{"compound": "hydroxylated α-Al2O3(0001), with 15.3 bridging OH per nm²", "system": "band of the Si-O stretch of O bonded to two Al and Si (mixed with the skeletal bend at Si bonded to three C and O; one mode per cell) at the reacting site after the step O-H* + SiMe3Cl → O-SiMe3* + HCl, 1.4 nm² cell", "method": "rev-vdW-DF2", "remark": "the product may have lower forms", "mean length of the bonds involved in the stretch [Å]": 1.675}
{"compound": "low-density a-InGaZnO4 (ρ = 5.53 g/cm³)", "system": "O atom (bonded to 1 Ga and 2 Zn; 3.48 Å from the defect) at interstitial H (charge -1; as a hydroxyl; nearest metals Zn at 2.4 Å, In at 2.5 Å, In at 2.5 Å, In at 2.6 Å and Ga at 2.9 Å)", "method": "DFT (r2SCAN)", "remark": "such values missed their lab check; a learned potential made the glass; it may ionize in a larger cell; metals trap two of the electrons, and in HSE06 such forms are almost never as stable as charge +1; the sign means little, as η is near 1", "¹⁷O quadrupole coupling C_Q (eQV_zz/h) [MHz]": 5.01, "electric field gradient asymmetry parameter": 0.91}
{"compound": "interstitial H at the (101) twin boundary in C54 TiSi2", "system": "1.24 solute atoms per nm², with a the shortest axis and c the longest", "method": "DFT (PBEsol)", "remark": "not checked against measurements; the solute's site lies off the boundary plane", "ΔE_seg, most stable site, referenced to the like site in bulk TiSi2 (negative for binding) [eV]": 0.10}
{"compound": "Si2N2O", "space_group": "Cmc21, No. 36", "system": "substitutional C impurity at the N site adjacent to a N vacancy, charge +3, spin 1/2, about C1 symmetry, nucleus: Si with 1 O at 1.56 Å, 1 N at 1.64 Å and 1 C at 1.75 Å, 1.75 Å from the atom with the most spin", "method": "hybrid DFT (HSE06)", "remark": "the isotropic part lacks core polarization", "A_iso(²⁹Si) [MHz]": 55.6, "anisotropic part b of the silicon-29 hyperfine interaction (where A∥ = a + 2b) [MHz]": -2.45}
{"compound": "OH/H-terminated Si(100)-(2×1) (one of each per dimer, all OH on the same side of the dimer row)", "system": "C atom (in CO; bonded to O, and to 2 Si of the surface) of reacted CO (inserted into a surface Si-Si bond), 0.85 nm⁻² coverage", "method": "HSE06 ΔSCF on r²SCAN+rVV10 geometries", "remark": "not checked against measurements; other products may be lower; less sure, as electrons probably drifted into a level that the hole pulls down", "ΔBE(C 1s) vs. C bonded to O in CO(g) [eV]": -6.44}
{"compound": "amorphous mixed oxide of indium, gallium and zinc in the atomic proportions 1:3:6", "system": "Zn atom (bonded to 5 O; to 4 O without the defect; 3.43 Å from the defect) at an O vacancy holding one H (charge -1; as H on metal; the missing O was bonded to 2 Ga and 2 Zn; nearest metals Ga at 1.3 Å, Zn at 1.8 Å, Zn at 2.0 Å, Zn at 3.1 Å and Ga at 3.6 Å)", "method": "DFT (r2SCAN)", "remark": "such values missed their lab check; a learned potential made the glass; metals trap two of the electrons, and in HSE06 such forms are almost never as stable as charge +1; includes a lasting rearrangement of the glass", "nuclear quadrupole coupling constant C_Q of ⁶⁷Zn [MHz]": 17.6, "electric field gradient asymmetry parameter": 0.31}
{"compound": "MoP", "space_group": "P-6m2, No. 187", "system": "unsupported nanowire of diameter 0.83 nm with its axis along [2-1-10], made, Mo6P6 per period, 12 atoms in total", "method": "RPBE on rescaled r²SCAN geometries", "remark": "not checked against measurements", "per-atom excess energy E_exc vs. bulk (0 K) [eV atom⁻¹]": 0.900, "excess energy normalized by the nominal surface area at 0 K [J/m²]": 2.04}
{"compound": "pristine NiAl(110)", "system": "O atom (in C5MoO5; bonded to C; one of 5 alike) of reacted Mo(CO)6 (split into C5MoO5 (on Al and Ni) and CO (on Ni)), 1.08 nm⁻² coverage", "method": "PBEsol ΔSCF on r²SCAN+rVV10 geometries", "remark": "its lab check passed, but had no case like this; other products may be lower", "O 1s binding energy (referenced to the Fermi level, calibrated to one measured line) [eV]": 532.50}
{"compound": "3C-SiC", "space_group": "F-43m", "system": "O on C's site, charge +1, 1 unpaired electron, no free-carrier scattering", "method": "PBEsol (partly with r²SCAN force constants) + T-matrix and Boltzmann transport", "remark": "the same calculation in r2SCAN missed its lab check on dopants that give free carriers; the defect's scattering is probably a little low; leaves out scattering by the defect's spin or reorientation", "defect concentration for a 10% reduction in lattice thermal conductivity at room temperature [cm^-3]": 5.3e+18, "defect concentration for a 50% reduction in lattice thermal conductivity at room temperature [cm^-3]": 1.3e+20}
{"compound": "alpha-Si3N4", "space_group": "P31c", "system": "interstitial Zn", "method": "G₀W₀@r²SCAN + r²SCAN relaxation energies", "remark": "a lower state may be missing; the host's gap may be too narrow; not converged with the cell's size; not checked against measurements", "(+2/+1) double donor level above the valence band [eV]": 3.04, "(+1/0) donor level above the valence band [eV]": 3.73}
{"compound": "amorphous indium-gallium oxide (3:1 In:Ga)", "system": "O atom (bonded to 4 In; 3.52 Å from the defect) at an O vacancy (charge +2; the missing O was bonded to 1 In and 2 Ga; nearest metals Ga at 2.1 Å, In at 2.3 Å, Ga at 2.8 Å, In at 3.4 Å and Ga at 3.4 Å)", "method": "HSE06 on r²SCAN geometries", "remark": "such values missed their lab check; a learned potential made the glass; includes a lasting rearrangement of the glass", "¹⁷O quadrupole coupling C_Q (eQV_zz/h) [MHz]": 3.83}
{"compound": "gaseous MoCl5(NH2)", "system": "name: amidopentachloromolybdenum", "method": "binary-encounter-Bethe (BEB) theory on Hartree-Fock orbitals with an ωB97M-V threshold", "remark": "not checked against measurements; Hartree-Fock's electronic state may differ from DFT's", "electron-impact TICS at 100 eV [Å²]": 20.6, "electron-impact TICS at 200 eV [Å²]": 16.3, "electron-impact TICS at 500 eV [Å²]": 9.49, "electron-impact TICS at 1000 eV [Å²]": 5.73}
{"compound": "AlN with dual cation substitution by Mg (4.17%) and V (2.08%) in the layered-hexagonal (h-BN-type) phase, layers held planar", "system": "zero stress, one Al45Mg2VN48 special quasirandom structure (SQS)", "method": "r²SCAN+rVV10", "cell volume normalized per cation site [Å^3]": 19.55, "ratio of lattice constants c/a": 1.256}
{"compound": "methyl-functionalized amorphous SiO2 (model of SiOCH) with 2.8 Si-CH3/nm² and 1.4 OH/nm²", "system": "reaction PhCOOH → C7H5O2* + H* (by O-H scission, opening one of the surface's Si-O bonds; PhCOOH = benzoic acid), A = 1.45 nm² per cell", "method": "HSE06-D3(BJ)//r²SCAN+rVV10", "remark": "not checked against measurements; one patch of a glass that a learned potential made; the slab may have a lower form", "energy of the adsorbed products relative to the separated reactants [eV]": -0.04}
{"compound": "charge-compensated Sc-doped tetragonal Hf0.5Zr0.5O2 (P42/nmc) with Sc on 6.25% of cation sites and vacancies on 1.56% of O sites", "system": "zero stress, one Hf15Zr15Sc2O63 special quasirandom structure (SQS)", "method": "DFT (r2SCAN)", "remark": "the same calculation in r2SCAN+rVV10 missed its lab check", "E − E_Pca2_1 [meV per formula unit]": 37.9}
{"compound": "surface decomposition of Al(C2H5)F* to Al(C2H5)* + F* on the Al termination of RuAl(100)", "method": "r²SCAN+rVV10//rev-vdW-DF2", "remark": "this method puts whole depositions too far uphill", "reaction energy relative to isolated adsorbed species, without coadsorbate interactions [eV]": 0.89}